DFT results

* Cr1 Ni1 O6 Ti2 [R3]: GGA-PBE (remark: not the ground state) mean atomic volume 10.2 Å^3/atom
* Eu3CdO4 [Pm-3m]: GGA-PBE magnetization M 2.57 μ_B/atom
* L11 NiCu: EAM (force field) (remark: without LO-TO splitting) highest Γ-point phonon frequency 287 cm⁻¹
* As1 Ga6 N5 [P3m1]: MACE-MPA-0 (machine-learned potential) lowest q = 0 optical phonon frequency ν_opt (minus sign if imaginary) 44.68 cm⁻¹
* ordered Mg₀.₂Cd₀.₄Zn₀.₄Te [R3m]: MACE-MPA-0 (machine-learned potential) formation enthalpy -0.56 eV atom⁻¹
* Co3 Ge2 Si1 Ti3 [P6̄2m], -3% biaxial strain in the (0001) plane: GGA-PBEsol unit-cell edge length a 5.896 Å, c-axis length 3.769 Å, volumetric mass density 7.227 g/cc, ⟨d_NN⟩ 2.398 Å, minimum first-shell distance around Ti 2.567 Å, distance from titanium to the furthest atom in its first coordination sphere 3.018 Å
* CoRhNi2Cu2 [Pmm2]: GGA-PBEsol mean atomic volume 11.3 Å^3/atom
* ZrGa2-type TiAl₂, -2% uniaxial strain along [010]: GGA-PBE calculated E_gap 0.00 eV
* diamond cubic Si [Fd-3m]: GGA-PBEsol speed of sound (longitudinal, polycrystalline) 8.691 km s⁻¹, polycrystalline transverse sound velocity 5.140 km s⁻¹, elastic-constant Debye temperature T_D 623.9 K; vs experiment: longitudinal speed of sound = 8490 m/s (typical value), transverse speed of sound = 5.35 km/s (298 K, isotropic average from elastic moduli), Debye temperature = 645 K (cubic, single crystal)
* Ba2 O9 Sr1 Ti3 [P4mm], -1.6% biaxial strain in the (001) plane: rigid-ion Morse (force field) (remark: doubtful) total energy per atom referenced to zero strain 4.745 meV per atom, average in-plane stress (σ_xx + σ_yy)/2 (tensile > 0) -3.864 GPa
* Al2 Co1 [I4/mmm]: GGA-PBE average DOS within approximately ±0.2 eV of the Fermi level 0.493 states/eV per atom, average band velocity magnitude at E_F 3.210 10⁵ m/s, G_H 64.95 GPa, Hill-averaged Young's modulus 169.1 GPa, ν_VRH 0.302
* ordered Ge₀.₂₅Si₀.₇₅ [P4̄m2], -1% biaxial strain in the (100) plane: GGA-PBEsol lowest q = 0 optical phonon frequency ν_opt (minus sign if imaginary) 109.9 cm⁻¹
* 10H-ZnS: r2SCAN+D3(BJ)-ATM calculated direct band gap 2.768 eV; vs experiment: ZnS (cubic, F-43m): band gap = 3.68 eV (298 K)
* Co3 Pd1 Si4 [R3]: GGA-PBEsol unit-cell edge length a 6.324 Å, c-axis length 7.874 Å, volumetric mass density 7.225 g/cc, ⟨d_NN⟩ 2.331 Å, minimum first-shell distance around Co 2.319 Å, distance from cobalt to the furthest atom in its first coordination sphere 2.789 Å
* cubic perovskite KMgF₃, +3% uniaxial strain along [110]: GW (G0W0 from PBE) calculated direct band gap 11.46 eV
* Cr1 Ni1 Sb1 [P6̄2m], +1% biaxial strain in the (0001) plane, other dimensions held: GGA-PBEsol maximum spin magnetic moment on a single atom 3.121 μ_B, total energy per atom referenced to zero strain 2.248 meV per atom, average in-plane stress (σ_xx + σ_yy)/2 (tensile > 0) 2.502 GPa
* Au1 Hf2 [I4/mmm]: LDA (remark: doubtful: it includes the strain energy of another functional's geometry) formation enthalpy -0.43 eV atom⁻¹
* ordered Si₀.₅Ge₀.₅ [P6₃/mmc]: GGA-PBEsol bulk modulus K 81 GPa
* Fe3 Ge1 Zr2 [P6₃/mmc], +2% uniaxial strain along [0001]: GGA-PBE average DOS within approximately ±0.4 eV of the Fermi level 0.628 states/eV per atom, spin polarization near E_F -5.09 %, maximum spin magnetic moment on a single atom 1.814 μ_B, total energy per atom referenced to zero strain 4.230 meV per atom, uniaxial stress (tension positive) 4.503 GPa
* Au1 Pt1 [P6̄m2]: PET-OMat-S (machine-learned potential) mean atomic volume 16.7 Å^3/atom
* B4 In1 P5 [Cm]: GGA-PBE average nearest-neighbor distance at the 4-coordinate In site 2.449 Å
* Ni3 Ru3 Sc1 Zr1 [P4̄m2]: optB88-vdW average DOS within approximately ±0.2 eV of the Fermi level 0.995 states/eV per atom
* gamma-TiAl, -2.4% biaxial strain in the (100) plane: GGA-PBEsol c-axis length 3.944 Å, volumetric mass density 4.050 g/cc, ⟨d_NN⟩ 2.726 Å, minimum first-shell distance around Ti 2.726 Å, distance from titanium to the furthest atom in its first coordination sphere 2.854 Å, perpendicular strain ε_⊥ along the (100) normal 2.175 %; vs experiment: TiAl (tetragonal P4/mmm): a = 2.826, c = 4.074 Å (phase in multiphase Dy-doped Ti-Al alloy, XRD Rietveld refinement); unstrained TiAl (L1_0, P4/mmm): density = 3.89 g/cm³
* TiGe3O8 [Cmmm]: GGA-PBE calculated direct band gap 1.902 eV
* Hf1 O6 Sn1 Sr2 [I4/m], -3% uniaxial strain along [110]: vdW-DF (remark: doubtful: the cells may be in different spin or electronic states, so their differences needn't come from the stated change) electron effective mass 0.49 m_0
* ordered Cd₀.₇₅Hg₀.₂₅S [P3m1]: GGA-PBEsol mean atomic volume 25.0 Å^3/atom
* AlIn5SbAs5 [Pm]: MACE-MPA-0 (machine-learned potential) G_H 20.91 GPa, Hill-averaged Young's modulus 55.23 GPa, ν_VRH 0.321, Vickers hardness (empirical model) 3.158 GPa, speed of sound (longitudinal, polycrystalline) 3.931 km s⁻¹, polycrystalline transverse sound velocity 2.020 km s⁻¹
* Ba1 S3 Zr1 [P6₃/mmc]: r2SCAN+SOC (remark: doubtful: the gap is so narrow that the bands may be inverted) direction-averaged hole mass m_h (harmonic mean) 1.355 m_0
* O6 Pb1 Ru2 Sr1 [Imm2], on the lattice of BaSrRu2O6: r²SCAN magnetization M 0.40 μ_B/atom
* Bi1 Sb1 Se1 Te2, isolated sheet: MACE-MPA-0 (machine-learned potential) in-plane ⟨Y_2D⟩ 41.71 N/m
* GeS2 [Ibam], on the lattice of SiS2: r2SCAN+D3(BJ) lowest q = 0 optical phonon frequency ν_opt (minus sign if imaginary) 93.10 cm⁻¹
* As1 B1 Bi1 In1 [R3m]: r²SCAN mean atomic volume 24.7 Å^3/atom